{"compound": "baddeleyite-type hafnium oxide", "system": "complex of S replacing O and W replacing Hf, energetically preferred configuration in each charge state", "method": "DD-r2SCAN", "remark": "not checked against measurements", "relaxation volume (charge 0) [Å³]": 0.3}
{"compound": "theta-alumina", "system": "complex of Hf replacing Al and Mg replacing Al, energetically preferred configuration in each charge state", "method": "DD-r2SCAN", "remark": "not checked against measurements", "relaxation volume (charge 0) [Å³]": 15.6, "slope of the formation energy with tensile biaxial strain in the (001) plane (charge 0) [meV/%]": -323, "slope of the formation energy with tensile strain under uniaxial stress along [100] (charge 0) [meV/%]": -79}